compound & space group & case & functional & result \\
\hline
Pt5Al & P4/mmm & (110) surface, 3.9 Å film & mBEEF & DOS within ~0.2 eV of E_F 1.097 states/eV per atom \\
Pb2Lu & No. 139 & (101)-oriented surface, 14.5 Å thick film & r²SCAN & DOS within ~0.2 eV of E_F 0.666 states/eV per atom \\
PdTi & - & thin (010)-oriented layer, ~11 Å thick, indexed on the ordered crystal's axes, outermost Pd replaced by Ni & HSE & DOS within ~0.2 eV of E_F 0.738 states/eV per atom \\
Mn2V6Ti & No. 12 & - & GGA-PBEsol & DOS within ~0.2 eV of E_F 1.019 states/eV per atom; G_Hill 62.72 GPa; E_Hill 171.1 GPa; Poisson's ratio (Hill) 0.364; aggregate compressional wave velocity V_P 6.555 km/s; aggregate shear-wave velocity V_S 3.033 km/s \\
Zr4Sb2AsP & No. 164 & (11-20)-oriented surface, 9.6 Å thick film & SOGGA & DOS within ~0.2 eV of E_F 0.490 states/eV per atom \\
Au2RhBa5 & No. 55 & (010)-oriented surface, 13.4 Å thick film & r²SCAN & DOS within ~0.2 eV of E_F 0.796 states/eV per atom \\
Al2CuNi2Ti & No. 38 & (010)-oriented surface, 8.5 Å thick film & HSE & DOS within ~0.2 eV of E_F 0.399 states/eV per atom \\
Rh3Ga & I4/mmm & (100) surface, 7.7 Å film & GGA-PBEsol & DOS within ~0.2 eV of E_F 1.129 states/eV per atom \\